Simulation summary

Within transition-state theory on rev-vdW-DF2//r²SCAN+rVV10 (no better than guessing on published processes), the initial uptake of bis(ethylcyclopentadienyl)ruthenium after the inhibitor thiophene (100 Pa; a full layer wherever it stays) on bare Ru(0001) versus methylated amorphous SiO2 (SiOCH model) with 2.8 Si-CH3 per nm² and 1.4 OH per nm² (precursor at 10 Pa) (remark: this method missed its lab check on sticking probabilities; first steps on ideal surfaces, not a film's selectivity; one patch of a glass that a learned potential made; the limits are for a further step that takes 1 s or no time; the slab may have a lower form; this approach missed its lab check on selectivity; uptake on Ru(0001) is rough; uptake on SiOCH may be too high) is found to have a lower limit of log10 of the uptake rate on Ru(0001) over that on SiOCH (150 °C) of 14.0 and a upper limit of log10 of the uptake rate on Ru(0001) over that on SiOCH (150 °C) of 16.9.